Within rev-vdW-DF2, the TS for inward diffusion of F at Rh(110) (F coverage 1.6 atoms/nm², between the most stable surface site and the most stable subsurface site up to 2.15 Å deep) (remark: the saddle leads to a state with a displaced host atom) is found to have a F vibrational frequency (lower of two transverse modes, frozen lattice) of 173 cm^-1 and a higher frequency of the two F modes orthogonal to the reaction coordinate in a rigid host of 207 cm^-1.
Within DFT-r2SCAN, hexagonal CdSe in P6$_{3}$mc (wurtzite, (10$\bar{1}$0)[$\bar{1}$2$\bar{1}$0] shear, all other stress components relaxed) is found to have a shear force per unit deformed area at 21% shear strain of 2.11 GPa, a shear force per unit deformed area at 24.5% shear strain of 2.21 GPa, a shear force per unit deformed area at 28% shear strain of 2.27 GPa, a shear force per unit deformed area at 31.5% shear strain of 2.24 GPa and a shear force per unit deformed area at 35% shear strain of 2.06 GPa.
The etch step (*Ge)GeBr3 → *GeBr + GeBr2(g) (GeBr2 leaving; once the site has reacted with 2 HBr) on Ge(100)-(2×1), with one H on each dimer atom (1.28 nm² cell) was studied in r2SCAN+rVV10 (remark: may include the relief of strain in an etched pit), where its zero-point energy correction to ΔE$_{rxn}$, products separated equals -0.03 eV.
An O atom (bonded to 4 Hf at 2.11 to 2.27 Å; 2.6 Å from the defect's centre; 5.0 Å into the amorphous HfO2 from the interface) at an O vacancy (charge 0; 6.4 Å into the amorphous HfO2 from the interface) in a stack of amorphous HfO$_{2}$ film on a monolayer of WSe$_{2}$ was studied in PBEsol ΔSCF on HSE06+D3(BJ) geometries (remark: atoms' shifts narrowly missed their lab check; one small model of the interface), where its ΔE$_{B}$(O 1s) relative to the same atom in the defect-free system equals -0.05 eV, its initial-state component of the O 1s CLS vs. the same atom in the defect-free cell equals 0.07 eV and its O 1s ΔBE, final-state part (with defect minus without, same atom) equals -0.12 eV.
Within DD-PBE0 on HSE06 geometries, B-site C next to N-site C in h-BN in P6$_{3}$/mmc (experimental lattice parameters, charge state +1, S = 1/2, approximately C_2v symmetry) is found to have a net unpaired spin on all boron atoms combined of 0.03 electrons, a net unpaired spin on all carbon atoms combined of 0.57 electrons and a net unpaired spin on all nitrogen atoms combined of 0.40 electrons.
The etch step (*O)2SiF2 + F(g) → (*O)SiF3 + *O• (F• breaking the Si-O back bond, from the Si side; once the site has reacted with 1 HF) on amorphous SiO2 with 4.1 F per nm² (at a site where one Si atom starts bonded to F at 1.56, F at 1.57, O at 1.60, O at 1.60 Å, 1.45 nm² cell) was studied in r2SCAN+rVV10 (remark: one patch of a glass that a learned potential made; one site of one small amorphous model; the surface is metastable, as it has a lower form), where its bond length of the newly formed Si–F bond in the product state equals 1.56 angstrom.
Within optB88-vdW//rev-vdW-DF2, the reaction Ti(N(CH3)2)2Cl2* → Ti(N(CH3)2)2Cl* + Cl* on Al-terminated Al3Ti(110) precovered with 7.1 CH3 per nm² (A = 1.4 nm²) (remark: the same calculation in rev-vdW-DF2 missed its lab check on clean surfaces' barriers; the layer has a lower arrangement that the search missed; the layer rearranges into a higher form than its reference, and a lower one may exist; the search may have missed a lower arrangement of the layer; the layer is metastable; only an estimate, as no saddle converged; it binds differently on the clean surface) is found to have a transition-state energy relative to that on the clean surface, both referenced to the gas phase of 1.81 eV.
Within DFT-HSE06, Ge-site Ag in rutile GeO$_{2}$ (spin state with total moment 2 μB for defect charge -1 and 1 μB for defect charge -2) (remark: such values missed their lab check) is found to have an emission FWHM at 0 K for hole capture in charge state -2 of 0.59 eV.
Within DD-r2SCAN, interstitial F in fluorite CaF$_{2}$ (spin state with total moment 1 μB for defect charge 0 and 0 μB for defect charge -1) (remark: from an extrapolated curve; such barriers missed their lab check, and real ones can be far lower) is found to have a classical activation energy for hole capture at charge -1, from the CC diagram of 0.43 eV.
an In adatom on Pt(111) was studied in r2SCAN+rVV10 (remark: this method missed its lab check on metal adatoms; the program warned about an electronic state), where its energy of adsorption from the free atom (negative for stable adsorption) equals -4.174 eV.
Within PBEsol on HSE06 geometries, Ta on Hf's site next to Zr on Hf's site in monoclinic HfO2 in P21/c (charge 0, spin 1/2, about C1 symmetry, nucleus: Hf with 7 O at 2.04 to 2.25 Å, 3.42 Å from the atom with the most spin) (remark: hardly checked against measurements for such a metal; the isotropic part lacks core polarization) is found to have an A$_{iso}$(¹⁷⁷Hf) of 26.4 MHz and a dipolar ¹⁷⁷Hf hyperfine coupling constant T (A∥ = a$_{iso}$ + 2T) of -0.58 MHz.
Within ωB97M-V/SMD//B3LYP-D4, the intermediate in the aqueous oxidation of the Si-Si bond of Si(SiH$_{3}$)F$_{2}$-SiH$_{3}$ (a cluster model of silicon) by H$_{2}$O$_{2}$ (2 further explicit waters, etchant at 1 mol/L, multistep oxidation; at this point: adduct) is found to have a Si(central)–Si(leaving) Wiberg index of 0.90, an IAO partial charge of the central Si of 1.15 e, an IAO charge on the leaving Si of 0.31 e and a Wiberg bond index (WBI) for the new Si-O bond of 0.45.